{"formula": "the reaction PtF6(g) + 3/2 Si2H6(g) → Pt(s) + 3 SiF2(g) + 9/2 H2(g)", "xc": "r²SCAN+rVV10//rev-vdW-DF2", "remark": "this method missed its lab check, putting depositions too far uphill", "ΔEel for the reaction [eV]": -11.53, "Gibbs free energy change at 200 °C for gaseous reactants and products each at 1 bar [eV]": -14.94, "Gibbs free energy change at 300 °C for gaseous reactants and products each at 1 bar [eV]": -15.58, "Gibbs free energy change at 400 °C for gaseous reactants and products each at 1 bar [eV]": -16.23}
{"formula": "reaction Ni(EtCp)2(g) + 5 H2(g) → Ni(s) + 7 C2H4(g)", "xc": "rev-vdW-DF2", "remark": "this method missed its lab check, putting depositions too far uphill", "ΔEel for the reaction [eV]": 1.36, "Gibbs free energy change at 200 °C for gaseous reactants and products each at 1 bar [eV]": 0.29, "Gibbs free energy change at 300 °C for gaseous reactants and products each at 1 bar [eV]": -0.04, "Gibbs free energy change at 400 °C for gaseous reactants and products each at 1 bar [eV]": -0.34}
{"formula": "reaction MoCp2Cl2(g) + 10/9 O3(g) → Mo(s) + 4/3 CpH(g) + 10/3 CO(g) + 2 HCl(g)", "xc": "r²SCAN+rVV10//rev-vdW-DF2", "remark": "this method missed its lab check, putting depositions too far uphill", "ΔEel for the reaction [eV]": -3.19, "Gibbs free energy change at 200 °C for gaseous reactants and products each at 1 bar [eV]": -7.09, "Gibbs free energy change at 300 °C for gaseous reactants and products each at 1 bar [eV]": -7.82, "Gibbs free energy change at 400 °C for gaseous reactants and products each at 1 bar [eV]": -8.54}
{"formula": "the reaction Ir(C2H4)2(acac)(g) + 43/2 O3(g) → Ir(s) + 7 CO2(g) + 2 CO(g) + 43/2 O2(g) + 15/2 H2O(g)", "case": "acac: acetylacetonate", "xc": "optB88-vdW//rev-vdW-DF2", "remark": "this method missed its lab check, putting depositions too far uphill", "ΔEel for the reaction [eV]": -72.48, "Gibbs free energy change at 200 °C for gaseous reactants and products each at 1 bar [eV]": -83.09, "Gibbs free energy change at 300 °C for gaseous reactants and products each at 1 bar [eV]": -85.34, "Gibbs free energy change at 400 °C for gaseous reactants and products each at 1 bar [eV]": -87.54}
{"formula": "reaction 2 Ni(tmeda)Cl2(g) + 7 Al(C2H5)3(g) → Ni2Al3(s) + 4 Al(C2H5)2Cl(g) + 2 tmeda(g) + 13 C2H4(g) + 13/2 H2(g)", "case": "tmeda: tetramethylethylenediamine", "xc": "optB88-vdW//rev-vdW-DF2", "remark": "this method missed its lab check, putting depositions too far uphill", "ΔEel for the reaction [eV]": 5.15, "Gibbs free energy change at 200 °C for gaseous reactants and products each at 1 bar [eV]": -7.35, "Gibbs free energy change at 300 °C for gaseous reactants and products each at 1 bar [eV]": -9.54, "Gibbs free energy change at 400 °C for gaseous reactants and products each at 1 bar [eV]": -11.71}
{"formula": "reaction Ru(Me-amd)2(CO)2(g) + AlH(CH3)2(g) → RuAl(s) + 3 C2H4(g) + 4 HCN(g) + 2 CO(g) + 9/2 H2(g)", "case": "Me-amd: N,N'-dimethylacetamidinate", "xc": "r²SCAN+rVV10//rev-vdW-DF2", "remark": "this method missed its lab check, putting depositions too far uphill", "ΔEel for the reaction [eV]": 10.05, "Gibbs free energy change at 200 °C for gaseous reactants and products each at 1 bar [eV]": 1.20, "Gibbs free energy change at 300 °C for gaseous reactants and products each at 1 bar [eV]": -0.36, "Gibbs free energy change at 400 °C for gaseous reactants and products each at 1 bar [eV]": -1.92}
{"formula": "the reaction 5 Mo(CO)6(g) + 3 SiHCl3(g) + 3 H2(g) → Mo5Si3(s) + 30 CO(g) + 9 HCl(g)", "xc": "optB88-vdW//rev-vdW-DF2", "remark": "this method missed its lab check, putting depositions too far uphill", "ΔEel for the reaction [eV]": 29.81, "Gibbs free energy change at 200 °C for gaseous reactants and products each at 1 bar [eV]": 9.04, "Gibbs free energy change at 300 °C for gaseous reactants and products each at 1 bar [eV]": 5.07, "Gibbs free energy change at 400 °C for gaseous reactants and products each at 1 bar [eV]": 1.15}
{"formula": "the reaction Co(acac)2(g) + 6 O2(g) → Co(s) + 6 CO2(g) + 4 CO(g) + 7 H2(g)", "case": "acac: acetylacetonate", "xc": "r²SCAN+rVV10//rev-vdW-DF2", "remark": "this method missed its lab check, putting depositions too far uphill", "ΔEel for the reaction [eV]": -15.95, "Gibbs free energy change at 200 °C for gaseous reactants and products each at 1 bar [eV]": -23.70, "Gibbs free energy change at 300 °C for gaseous reactants and products each at 1 bar [eV]": -25.01, "Gibbs free energy change at 400 °C for gaseous reactants and products each at 1 bar [eV]": -26.33}
{"formula": "the reaction W((CH3)3CN)2(N(CH3)2)2(g) → W(s) + 2 CH3C(CH2)CH3(g) + 4 HCN(g) + 5 H2(g)", "xc": "optB88-vdW//rev-vdW-DF2", "remark": "this method missed its lab check, putting depositions too far uphill", "ΔEel for the reaction [eV]": 9.24, "Gibbs free energy change at 200 °C for gaseous reactants and products each at 1 bar [eV]": 0.88, "Gibbs free energy change at 300 °C for gaseous reactants and products each at 1 bar [eV]": -0.55, "Gibbs free energy change at 400 °C for gaseous reactants and products each at 1 bar [eV]": -1.99}
{"formula": "reaction HfCpCl3(g) + SiH3N(CH3)2(g) → HfSi(s) + CpH(g) + CH3NCH2(g) + 3 HCl(g)", "xc": "RPBE//rev-vdW-DF2", "remark": "this method missed its lab check, putting depositions too far uphill", "ΔEel for the reaction [eV]": 4.86, "Gibbs free energy change at 200 °C for gaseous reactants and products each at 1 bar [eV]": 2.82, "Gibbs free energy change at 300 °C for gaseous reactants and products each at 1 bar [eV]": 2.43, "Gibbs free energy change at 400 °C for gaseous reactants and products each at 1 bar [eV]": 2.05}
{"formula": "reaction ZrCp2Cl2(g) + 6 SiH3Cl(g) → ZrSi2(s) + 2 CpH(g) + 4 SiCl2(g) + 8 H2(g)", "xc": "r²SCAN+rVV10//rev-vdW-DF2", "remark": "this method missed its lab check, putting depositions too far uphill", "ΔEel for the reaction [eV]": 8.57, "Gibbs free energy change at 200 °C for gaseous reactants and products each at 1 bar [eV]": 3.86, "Gibbs free energy change at 300 °C for gaseous reactants and products each at 1 bar [eV]": 2.97, "Gibbs free energy change at 400 °C for gaseous reactants and products each at 1 bar [eV]": 2.08}
{"formula": "the reaction Sc(MeCp)3(g) + Si2Cl6(g) → ScSi(s) + 1/2 MeCpH(g) + 5/2 cyclo[C(CH2)CHCHCHCH](g) + SiCl4(g) + 2 HCl(g)", "case": "MeCpH: 1-methylcyclopentadiene", "xc": "RPBE//rev-vdW-DF2", "remark": "this method missed its lab check, putting depositions too far uphill", "ΔEel for the reaction [eV]": 5.07, "Gibbs free energy change at 200 °C for gaseous reactants and products each at 1 bar [eV]": 1.87, "Gibbs free energy change at 300 °C for gaseous reactants and products each at 1 bar [eV]": 1.29, "Gibbs free energy change at 400 °C for gaseous reactants and products each at 1 bar [eV]": 0.72}
{"formula": "reaction TiCpCl3(g) + SiCl4(g) + 4 H2(g) → TiSi(s) + CpH(g) + 7 HCl(g)", "xc": "rev-vdW-DF2", "remark": "this method missed its lab check, putting depositions too far uphill", "ΔEel for the reaction [eV]": 6.26, "Gibbs free energy change at 200 °C for gaseous reactants and products each at 1 bar [eV]": 4.74, "Gibbs free energy change at 300 °C for gaseous reactants and products each at 1 bar [eV]": 4.42, "Gibbs free energy change at 400 °C for gaseous reactants and products each at 1 bar [eV]": 4.10}
{"formula": "heterogeneous reaction MoCl₄(gas) + 3 SiH₃CH₃(gas) → MoSi₂(solid) + SiCl₄(gas) + 3 H₂(gas) + 3 CH₄(gas)", "xc": "r²SCAN+rVV10//rev-vdW-DF2", "remark": "this method missed its lab check, putting depositions too far uphill", "ΔEel for the reaction [eV]": -5.11, "Gibbs free energy change at 200 °C for gaseous reactants and products each at 1 bar [eV]": -6.11, "Gibbs free energy change at 300 °C for gaseous reactants and products each at 1 bar [eV]": -6.33, "Gibbs free energy change at 400 °C for gaseous reactants and products each at 1 bar [eV]": -6.54}
{"formula": "the reaction Co(Me-amd)2(g) + 4 SiH3Cl(g) → CoSi2(s) + 2 CH3CHNCH3(g) + 2 SiCl2(g) + 2 HCN(g) + 7 H2(g)", "case": "Me-amd: N,N'-dimethylacetamidinate", "xc": "optB88-vdW//rev-vdW-DF2", "remark": "this method missed its lab check, putting depositions too far uphill", "ΔEel for the reaction [eV]": 3.82, "Gibbs free energy change at 200 °C for gaseous reactants and products each at 1 bar [eV]": -1.80, "Gibbs free energy change at 300 °C for gaseous reactants and products each at 1 bar [eV]": -2.80, "Gibbs free energy change at 400 °C for gaseous reactants and products each at 1 bar [eV]": -3.82}
{"formula": "the reaction Ni(acac)2(g) + 1/2 Si2Cl6(g) + 9/2 H2(g) → NiSi(s) + 2 CH2CHCHCCH2(g) + 3 HCl(g) + 4 H2O(g)", "case": "acac: acetylacetonate", "xc": "rev-vdW-DF2", "remark": "this method missed its lab check, putting depositions too far uphill", "ΔEel for the reaction [eV]": 4.39, "Gibbs free energy change at 200 °C for gaseous reactants and products each at 1 bar [eV]": 1.72, "Gibbs free energy change at 300 °C for gaseous reactants and products each at 1 bar [eV]": 1.12, "Gibbs free energy change at 400 °C for gaseous reactants and products each at 1 bar [eV]": 0.54}
{"formula": "reaction Rh(acac)3(g) + 69/2 O3(g) → Rh(s) + 15 CO2(g) + 69/2 O2(g) + 21/2 H2O(g)", "case": "acac: acetylacetonate", "xc": "optB88-vdW//rev-vdW-DF2", "remark": "this method missed its lab check, putting depositions too far uphill", "ΔEel for the reaction [eV]": -117.39, "Gibbs free energy change at 200 °C for gaseous reactants and products each at 1 bar [eV]": -133.97, "Gibbs free energy change at 300 °C for gaseous reactants and products each at 1 bar [eV]": -137.51, "Gibbs free energy change at 400 °C for gaseous reactants and products each at 1 bar [eV]": -140.96}
{"formula": "reaction TiCpCl3(g) + 7/2 SiH4(g) → TiSi2(s) + CpH(g) + 3/2 SiCl2(g) + 13/2 H2(g)", "xc": "RPBE//rev-vdW-DF2", "remark": "this method missed its lab check, putting depositions too far uphill", "ΔEel for the reaction [eV]": 2.71, "Gibbs free energy change at 200 °C for gaseous reactants and products each at 1 bar [eV]": -0.08, "Gibbs free energy change at 300 °C for gaseous reactants and products each at 1 bar [eV]": -0.61, "Gibbs free energy change at 400 °C for gaseous reactants and products each at 1 bar [eV]": -1.15}
{"formula": "reaction Ni(dmap)2(g) + AlH3(N(CH3)3)(g) → NiAl(s) + 2 CH3N(CH3)CH2C(CH3)O(g) + N(CH3)3(g) + 5/2 H2(g)", "case": "dmap: 1-dimethylamino-2-propoxide", "xc": "RPBE//rev-vdW-DF2", "remark": "this method missed its lab check, putting depositions too far uphill", "ΔEel for the reaction [eV]": -1.31, "Gibbs free energy change at 200 °C for gaseous reactants and products each at 1 bar [eV]": -4.44, "Gibbs free energy change at 300 °C for gaseous reactants and products each at 1 bar [eV]": -5.01, "Gibbs free energy change at 400 °C for gaseous reactants and products each at 1 bar [eV]": -5.59}
{"formula": "reaction 1/2 [RuCl2(CO)3]2(g) + H2O(g) → Ru(s) + CO2(g) + 2 CO(g) + 2 HCl(g)", "xc": "RPBE//rev-vdW-DF2", "remark": "this method missed its lab check, putting depositions too far uphill", "ΔEel for the reaction [eV]": 1.94, "Gibbs free energy change at 200 °C for gaseous reactants and products each at 1 bar [eV]": -0.67, "Gibbs free energy change at 300 °C for gaseous reactants and products each at 1 bar [eV]": -1.14, "Gibbs free energy change at 400 °C for gaseous reactants and products each at 1 bar [eV]": -1.61}
{"formula": "reaction Cu(dmap)2(g) + 2 [Al(CH3)2Cl]2(g) → Cu(s) + 2 Al(dmap)(CH3)2(g) + 2 Al(CH3)Cl2(g) + 2 CH3(g)", "case": "dmap: 1-dimethylamino-2-propoxide", "xc": "rev-vdW-DF2", "remark": "this method missed its lab check, putting depositions too far uphill", "ΔEel for the reaction [eV]": 1.74, "Gibbs free energy change at 200 °C for gaseous reactants and products each at 1 bar [eV]": -0.71, "Gibbs free energy change at 300 °C for gaseous reactants and products each at 1 bar [eV]": -1.17, "Gibbs free energy change at 400 °C for gaseous reactants and products each at 1 bar [eV]": -1.62}